Calculated properties

compound & case & method & ∠H–Nb–O [deg] \\
\hline
gaseous Nb(O)HEt2 & name: diethylhydridooxoniobium & ωB97X-D3(BJ) & 108 \\